{"compound": "tetragonal Zn₂SnSiAs₄", "space_group": "I4̄2m", "system": "(100)-oriented surface, slab thickness = 11.4 Å", "method": "DFT-HSE06", "surface energy [J/m²]": 0.79}
{"compound": "rhombohedral Cd₃Hg₂SeTe₄", "space_group": "R3m", "system": "(112̄0)-oriented surface, slab thickness = 6.8 Å", "method": "DFT-HSE06", "surface energy [J/m²]": 0.21}
{"compound": "tetragonal FeRh₂Pt", "space_group": "I4̄m2", "system": "(100)-oriented surface, slab thickness = 3.8 Å", "method": "SevenNet-0 (machine-learned potential)", "surface energy [J/m²]": 1.79}
{"compound": "hexagonal TiIrPt", "space_group": "P6₃/mmc", "system": "(112̄0)-oriented surface, slab thickness = 8.7 Å", "method": "DFT-HSE06", "remark": "doubtful: it includes the strain energy of another functional's geometry", "surface energy [J/m²]": 2.08}
{"compound": "Hf2Co3Ge", "space_group": "P63/mmc", "system": "(10-10) surface, 8.6 Å film", "method": "DFT-r2SCAN", "surface energy [J/m²]": 2.64}
{"compound": "monoclinic SrIn₂I₄", "space_group": "C2/m", "system": "(110)-oriented surface, slab thickness = 13.3 Å", "method": "DFT-PBEsol", "surface energy [J/m²]": 0.17}
{"compound": "tetragonal Mn₂Ge", "space_group": "I4/mmm", "system": "(001)-oriented surface, slab thickness = 18.4 Å", "method": "DFT-PBEsol", "surface energy [J/m²]": 1.09}
{"compound": "tetragonal Pt₃Ag₅", "space_group": "P4/mmm", "system": "(110)-oriented surface, slab thickness = 7.9 Å", "method": "DFT-r2SCAN", "surface energy [J/m²]": 1.34}
{"compound": "La2Cu2O5", "space_group": "Pbam", "system": "(010) surface, 20.8 Å film", "method": "DFT-r2SCAN", "surface energy [J/m²]": 0.71}
{"compound": "tetragonal K₂UO₄", "space_group": "I4/mmm", "system": "(001)-oriented surface, slab thickness = 6.6 Å", "method": "SevenNet-0 (machine-learned potential)", "surface energy [J/m²]": 0.22}
{"compound": "rhombohedral TiAlN₂", "space_group": "R3̄m", "system": "(112̄0)-oriented surface, slab thickness = 5.8 Å", "method": "MEAM (force field)", "surface energy [J/m²]": 2.58}
{"compound": "PdAu2Sn4", "space_group": "C2/m", "system": "(010) surface, 10.4 Å film", "method": "r2SCAN+SOC", "remark": "doubtful: it includes the strain energy of another functional's geometry", "surface energy [J/m²]": 0.86}
{"compound": "rhombohedral In₃GaPSb₃", "space_group": "R3m", "system": "(112̄0)-oriented surface, slab thickness = 11.1 Å", "method": "DFT-PBEsol", "surface energy [J/m²]": 0.45}
{"compound": "monoclinic InAl₄P₂As₃", "space_group": "Cm", "system": "(010)-oriented surface, slab thickness = 6.0 Å", "method": "DFT-r2SCAN", "surface energy [J/m²]": 0.90}
{"compound": "V5Sb4", "space_group": "I4/m", "system": "(110) surface, 20.7 Å film", "method": "optPBE-vdW", "remark": "doubtful: it includes the strain energy of another functional's geometry", "surface energy [J/m²]": 0.63}
{"compound": "trigonal TaAlSi", "space_group": "P3₂12", "system": "(0001)-oriented surface, slab thickness = 6.7 Å", "method": "DFT-r2SCAN", "surface energy [J/m²]": 2.14}
{"compound": "NiCuAl3", "space_group": "R3m", "system": "(11-20) surface, 4.2 Å film", "method": "DFT-HSE06", "remark": "doubtful: it includes the strain energy of another functional's geometry", "surface energy [J/m²]": 1.46}
{"compound": "tetragonal BaMgIn₃", "space_group": "I4̄m2", "system": "(100)-oriented surface, slab thickness = 9.5 Å", "method": "PET-OMat-S (machine-learned potential)", "surface energy [J/m²]": 0.55}
{"compound": "orthorhombic Ti₂Ga", "space_group": "Cmcm", "system": "(001)-oriented surface, slab thickness = 11.3 Å", "method": "PET-OMat-S (machine-learned potential)", "surface energy [J/m²]": 1.65}
{"compound": "Mg2ZrRh", "space_group": "P4mm", "system": "(110) surface, 6.9 Å film", "method": "rMS-RPBEl", "remark": "doubtful: it includes the strain energy of another functional's geometry", "surface energy [J/m²]": 1.19}
{"compound": "hexagonal Zr₂VCo₃", "space_group": "P6₃/mmc", "system": "(101̄0)-oriented surface, slab thickness = 13.0 Å", "method": "AM05", "remark": "doubtful: it includes the strain energy of another functional's geometry", "surface energy [J/m²]": 2.68}
{"compound": "V3C", "space_group": "Pmmn", "system": "(100) surface, 10.4 Å film", "method": "DFT (LDA)", "remark": "doubtful: it includes the strain energy of another functional's geometry", "surface energy [J/m²]": 3.06}
{"compound": "IrCo", "space_group": "P-3m1", "system": "(10-10) surface, 9.2 Å film", "method": "DFT (LDA)", "remark": "doubtful: it includes the strain energy of another functional's geometry", "surface energy [J/m²]": 3.27}
{"compound": "hexagonal Ti₄C₂SbP", "space_group": "P6̄m2", "system": "(112̄0)-oriented surface, slab thickness = 7.9 Å", "method": "DFT-PBEsol", "surface energy [J/m²]": 2.19}